We ran DFT-r2SCAN on an In atom (bonded to 6 O; 2.52 Å from the defect) at an O vacancy holding one H (charge -1; as H on metal; the missing O was bonded to 2 Ga and 1 Zn; nearest metals Ga at 1.6 Å, Zn at 1.7 Å, Ga at 2.1 Å, Ga at 3.1 Å and Zn at 3.5 Å) in amorphous InGaZnO₄ quenched at 3 K/ps (remark: not checked against measurements; a learned potential made the glass; it may ionize in a larger cell; metals trap two of the electrons, and in HSE06 such forms are almost never as stable as charge +1; without the cell's charged background, about 0.2 eV higher per unit of positive charge; with the core hole its sign may differ) and found that its In 1s binding energy shift in the initial-state approximation, relative to the In mean in the pristine film is -0.12 eV and its initial-state In 1s core-level binding energy shift relative to the same atom in the defect-free structure is 0.13 eV.